Calculated properties

Task: estimate the r2SCAN with half a core hole result for an O atom (neighbours Ga at 1.82 Å (which has 4 O), Zn at 1.94 Å (4 O), Zn at 2.10 Å (5 O)) in In-Ga-Zn oxide (amorphous, 5:1:3 metal atomic ratio) (defect-free, quenched sample 5, 1 eV broadening, energy scale calibrated to ZnO's measured peak) (remark: such values missed their lab check; a learned potential made the glass).
Answer: O K-edge absorption threshold (taken at a cross-section of 0.25 Mb) 531.79 eV, centre of gravity of the oxygen K-edge X-ray absorption spectrum over 528–548 eV 538.57 eV, O K-edge XAS peak position (1st of 3 peaks) 535.1 eV, O K-edge XAS peak position (peak 2 of 3) 537.3 eV and O K-edge XAS peak energy E<sub>peak</sub> (3rd of 3) 539.4 eV

Task: estimate the r2SCAN with half a core hole result for an O atom (neighbours Zn at 1.98 Å (which has 4 O), In at 2.13 Å (4 O), In at 2.14 Å (6 O), In at 2.23 Å (6 O)) in amorphous In-Zn mixed oxide with a molar In-to-Zn ratio of 5:1 (defect-free, quenched sample 4, 1 eV broadening, energy scale calibrated to ZnO's measured peak) (remark: such values missed their lab check; a learned potential made the glass).
Answer: O K-edge absorption threshold (taken at a cross-section of 0.25 Mb) 531.97 eV, centre of gravity of the oxygen K-edge X-ray absorption spectrum over 528–548 eV 538.20 eV and energy of the absorption maximum in the single-peaked O K-edge spectrum 536.0 eV